At the DD-PBE0 level, oxygen vacancy in amorphous In–Ga–O (In:Ga = 1:1) (remark: a learned potential made the glass; not checked against measurements; in r2SCAN it would probably ionise first at most sites; a larger cell would probably lower r2SCAN's barrier at most sites) shows a σ of the lowest one-hop vacancy barrier over sites, charge 0 of 0.63 eV. At the HSE06 level, amorphous indium gallium zinc oxide (In:Ga:Zn = 1:3:2 in atomic ratio) with interstitial hydrogen (remark: a learned potential made the glass; not checked against measurements; in r2SCAN it would probably ionise first at some sites; a larger cell would probably lower r2SCAN's barrier at some sites) shows a standard deviation across sites of the minimum activation energy for a single hop of H from a metal to a hydroxyl, in the -1 charge state of 0.32 eV. According to DD-PBE0, oxygen vacancy in amorphous In–Zn–O (In:Zn = 5:1) (remark: a learned potential made the glass; not checked against measurements) has a σ of the lowest one-hop vacancy barrier over sites, charge +2 of 0.28 eV. According to DD-PBE0, interstitial H in amorphous Ga2O3 (remark: a learned potential made the glass; not checked against measurements; in r2SCAN it would probably ionise first at some sites) has a standard deviation of the minimum single-jump activation energy across sites (H hopping among metals, charge -1) of 0.47 eV. At the HISS level, interstitial H in amorphous InGaZnO4 (cooled at 3 K/ps) (remark: a learned potential made the glass; not checked against measurements; only 11 of 32 sites gave a value; in r2SCAN it would probably ionise first at some sites; a larger cell would probably lower r2SCAN's barrier at most sites) shows a standard deviation across sites of the minimum activation energy for a single hop of H from a metal to a hydroxyl, in the -1 charge state of 0.51 eV. According to HSE06, O-site vacancy in the amorphous phase of In2O3 (remark: a learned potential made the glass; not checked against measurements) has a σ of the lowest one-hop vacancy barrier over sites, charge +2 of 0.30 eV. At the r²SCAN level, one H atom captured in an O vacancy in a-InGaZnO_x (In:Ga:Zn = 2:1:3) (remark: a learned potential made the glass; not checked against measurements; in r2SCAN it would probably ionise first at some sites) shows a standard deviation of the minimum single-jump activation energy across sites (H hopping among metals, charge +1) of 0.77 eV and a standard deviation across sites of the minimum activation energy for a single hop of H from a metal to a hydroxyl, in the +1 charge state of 0.30 eV. According to DD-PBE0, oxygen vacancy in amorphous In–Ga–O (In:Ga = 1:2) (remark: a learned potential made the glass; not checked against measurements) has a σ of the lowest one-hop vacancy barrier over sites, charge +2 of 0.49 eV. At the HSE06 level, one H atom captured in an O vacancy in a-InGaZnO_x (In:Ga:Zn = 4:2:3) (remark: a learned potential made the glass; not checked against measurements; in r2SCAN it would probably ionise first at some sites) shows a standard deviation across sites of the minimum activation energy for a single hop of H from a metal to a hydroxyl, in the +1 charge state of 0.22 eV and a standard deviation of the minimum single-jump activation energy across sites (H hopping among metals, charge +1) of 0.57 eV. At the DD-PBE0 level, V_O defect in amorphous In-Ga-Zn oxide, In/Ga/Zn = 1/4/1 (remark: a learned potential made the glass; not checked against measurements) shows a σ of the lowest one-hop vacancy barrier over sites, charge +2 of 0.33 eV. According to DD-PBE0, the V_O-2H complex in a-GaZnO with Ga:Zn = 1:5 (remark: a learned potential made the glass; not checked against measurements) has a standard deviation of the minimum single-jump activation energy across sites (H hopping among metals, charge 0) of 0.42 eV, a standard deviation over sites of the lowest single-jump migration barrier (two metal–H to one metal–H plus OH, charge 0) of 0.43 eV and a std. dev. over sites of the lowest activation energy E_a for forming H2 from two metal–hydrogen bonds in one step (charge 0) of 0.47 eV. At the HSE06 (relaxed in HSE06) level, amorphous indium gallium zinc oxide (In:Ga:Zn = 5:1:6 in atomic ratio) with interstitial hydrogen (remark: a learned potential made the glass; not checked against measurements; in r2SCAN it would probably ionise first at some sites) shows a standard deviation of the minimum single-jump activation energy across sites (H hopping among metals, charge -1) of 0.38 eV. According to r²SCAN, an O vacancy holding one H in amorphous In-Ga-Zn oxide (In:Ga:Zn = 10:1:1) (remark: a learned potential made the glass; not checked against measurements; in r2SCAN it would probably ionise first at some sites) has a standard deviation across sites of the minimum activation energy for a single hop of H from a metal to a hydroxyl, in the +1 charge state of 0.30 eV and a standard deviation of the minimum single-jump activation energy across sites (H hopping among metals, charge +1) of 0.49 eV. According to r²SCAN, an O vacancy holding two H in amorphous In-Ga-Zn oxide (In:Ga:Zn = 3:1:2) (remark: a learned potential made the glass; not checked against measurements; in r2SCAN it would probably ionise first at some sites) has a standard deviation of the minimum single-jump activation energy across sites (H hopping among metals, charge 0) of 0.35 eV. According to r²SCAN, H at an interstitial site in amorphous In-Ga oxide (In:Ga = 1:5 at. ratio) (remark: a learned potential made the glass; not checked against measurements) has a standard deviation across sites of the minimum activation energy for a single proton jump to another O, in the +1 charge state of 0.34 eV. According to HISS, a V_O filled by one H in amorphous In-Zn-O, In:Zn = 1:1 (remark: a learned potential made the glass; not checked against measurements; only 9 of 21 sites gave a value; in r2SCAN it would probably ionise first at some sites) has a standard deviation of the minimum single-jump activation energy across sites (H hopping among metals, charge +1) of 0.55 eV. At the DD-PBE0 level, amorphous indium gallium zinc oxide (In:Ga:Zn = 4:1:1 in atomic ratio) with interstitial hydrogen (remark: a learned potential made the glass; not checked against measurements) shows a standard deviation across sites of the minimum activation energy for a single proton jump to another O, in the +1 charge state of 0.20 eV. According to HSE06, amorphous indium gallium zinc oxide (In:Ga:Zn = 1:2:1 in atomic ratio) with interstitial hydrogen (remark: a learned potential made the glass; not checked against measurements; only 14 of 32 sites gave a value; in r2SCAN it would probably ionise first at some sites; a larger cell would probably lower r2SCAN's barrier at some sites) has a standard deviation across sites of the minimum activation energy for a single hop of H from a metal to a hydroxyl, in the -1 charge state of 0.34 eV. At the HSE06 (relaxed in HSE06) level, an O vacancy holding one H in amorphous In-Ga-Zn oxide (In:Ga:Zn = 1:1:2) (remark: a learned potential made the glass; not checked against measurements) shows a standard deviation across sites of the minimum activation energy for a single hop of H from a metal to a hydroxyl, in the +1 charge state of 0.32 eV and a standard deviation of the minimum single-jump activation energy across sites (H hopping among metals, charge +1) of 0.74 eV. According to r²SCAN, V_O defect in amorphous In-Ga-Zn oxide, In/Ga/Zn = 3/1/1 (remark: a learned potential made the glass; not checked against measurements) has a σ of the lowest one-hop vacancy barrier over sites, charge +2 of 0.29 eV. According to HSE06 (relaxed in HSE06), interstitial H in amorphous Ga-Zn oxide (Ga:Zn = 2:1) (remark: a learned potential made the glass; not checked against measurements; in r2SCAN it would probably ionise first at some sites) has a standard deviation of the minimum single-jump activation energy across sites (H hopping among metals, charge -1) of 0.29 eV. According to r²SCAN, one H atom captured in an O vacancy in a-InGaZnO_x (In:Ga:Zn = 2:1:1) (remark: a learned potential made the glass; not checked against measurements) has a standard deviation across sites of the minimum activation energy for a single hop of H from a metal to a hydroxyl, in the +1 charge state of 0.25 eV and a standard deviation of the minimum single-jump activation energy across sites (H hopping among metals, charge +1) of 0.53 eV. At the r²SCAN level, H at an interstitial site in amorphous Ga-Zn oxide (Ga:Zn = 1:2 at. ratio) (remark: a learned potential made the glass; not checked against measurements; in r2SCAN it would probably ionise first at some sites) shows a standard deviation of the minimum single-jump activation energy across sites (H hopping among metals, charge -1) of 0.33 eV. According to r²SCAN, one H atom captured in an O vacancy in a-InGaZnO_x (In:Ga:Zn = 3:2:1) (remark: a learned potential made the glass; not checked against measurements; in r2SCAN it would probably ionise first at some sites) has a standard deviation across sites of the minimum activation energy for a single hop of H from a metal to a hydroxyl, in the +1 charge state of 0.46 eV and a standard deviation of the minimum single-jump activation energy across sites (H hopping among metals, charge +1) of 0.62 eV.